DFT results

formula	space group	method	result
LaPd2Sn2	C2/m	DFT (r2SCAN)	states at Fermi level with spin-orbit coupling 0.51 per eV per atom
Sb2Se	Cmm2	r2SCAN+rVV10	states at Fermi level with spin-orbit coupling 0.35 per eV per atom
DyPt2In	P63/mmc	DFT (r2SCAN)	states at Fermi level with spin-orbit coupling 0.54 per eV per atom
MoFeNiIr	I-4m2	DFT (r2SCAN)	states at Fermi level with spin-orbit coupling 0.56 per eV per atom
Hf2MoIn	P4/mmm	DFT (r2SCAN)	states at Fermi level with spin-orbit coupling 0.52 per eV per atom
Na2Tl3RuO6	C2/m	DFT (r2SCAN)	states at Fermi level with spin-orbit coupling 0.16 per eV per atom
Cu6Ga6Sn	Immm	DFT (r2SCAN)	states at Fermi level with spin-orbit coupling 0.30 per eV per atom
Y5CuBi3	P-62m	r2SCAN+rVV10	states at Fermi level with spin-orbit coupling 0.70 per eV per atom
YRhIrIn	F-43m	DFT (r2SCAN)	states at Fermi level with spin-orbit coupling 0.23 per eV per atom
BaAg3Te3	P63/m	r2SCAN+rVV10	states at Fermi level with spin-orbit coupling 0.50 per eV per atom
Cu3AsTe4	Pmn21	r2SCAN+rVV10	states at Fermi level with spin-orbit coupling 0.37 per eV per atom
Ba2In2Bi2As	C2/m	r2SCAN+rVV10	states at Fermi level with spin-orbit coupling 0.27 per eV per atom
Hf3Co2Zn	P4/mmm	DFT (r2SCAN)	states at Fermi level with spin-orbit coupling 0.35 per eV per atom; cohesive energy with spin-orbit coupling 5.15 eV/atom
Cr2FeIr9	P4/mmm	DFT (r2SCAN)	states at Fermi level with spin-orbit coupling 0.76 per eV per atom; cohesive energy with spin-orbit coupling 5.95 eV/atom
Tm2Re3Si5	P4/mnc	DFT (r2SCAN)	states at Fermi level with spin-orbit coupling 0.36 per eV per atom
Cu2Au4Zn3	C2/m	DFT (r2SCAN)	states at Fermi level with spin-orbit coupling 0.27 per eV per atom
Mg4Rh2CuAu	R-3m	DFT (r2SCAN)	states at Fermi level with spin-orbit coupling 0.43 per eV per atom
Y5IrS4	I4/mmm	DFT (r2SCAN)	states at Fermi level with spin-orbit coupling 0.46 per eV per atom; cohesive energy with spin-orbit coupling 5.80 eV/atom
TaMn4Ga	F-43m	DFT (r2SCAN)	states at Fermi level with spin-orbit coupling 0.73 per eV per atom
Sc4SiTeSe2	P2/m	DFT (r2SCAN)	states at Fermi level with spin-orbit coupling 0.42 per eV per atom
AgSb2Te3	Immm	r2SCAN+rVV10	states at Fermi level with spin-orbit coupling 0.39 per eV per atom
Hf3Ti3NiSb2	P-62m	DFT (r2SCAN)	states at Fermi level with spin-orbit coupling 0.66 per eV per atom
MoPt2Ge2Si	Pmc21	DFT (r2SCAN)	states at Fermi level with spin-orbit coupling 0.21 per eV per atom
CuZnSb	F-43m	DFT (r2SCAN)	states at Fermi level with spin-orbit coupling 0.26 per eV per atom